{"compound": "the reaction Ir(EtCp)(chd)* → Ir(chd)* + (EtCp)* on Ir(211)", "system": "chd: 1,3-cyclohexadiene", "method": "RPBE//rev-vdW-DF2", "remark": "an adsorbate's ring lies on the surface, and has nearly left its metal", "activation barrier from the adsorbed reactant [eV]": 0.08}
{"compound": "the reaction Ru(cod)(CO)3* → Ru(CO)3* + cod* on Ru(0001) precovered with 7.5 CO per nm²", "system": "1.59 nm² cell, cod: 1,5-cyclooctadiene", "method": "optB88-vdW//rev-vdW-DF2", "remark": "the same calculation in rev-vdW-DF2 missed its lab check on clean surfaces' barriers; a ligand is bound by another atom than usual; only an estimate, as no saddle converged", "activation barrier from the adsorbed reactant [eV]": 2.48}
{"compound": "surface reaction HCOOH_ads → COOH_ads + H_ads on Rh(211) with 9.4 × 10¹⁴ cm⁻² of preadsorbed CO", "system": "1.07 nm² cell", "method": "RPBE//rev-vdW-DF2", "remark": "the barrier may be too high, as the path starts above the reactants' lowest state; the reactant is unbound in this method, so this means little", "activation barrier from the adsorbed reactant [eV]": 1.22}
{"compound": "ZrHI3* dissociation to ZrI3* + H* on the (110) face of Al-terminated D0₂₃ (ZrAl3-type) ZrAl3", "method": "r2SCAN+rVV10//rev-vdW-DF2", "remark": "the same calculation in rev-vdW-DF2 missed its lab check", "activation barrier from the adsorbed reactant [eV]": 0.60}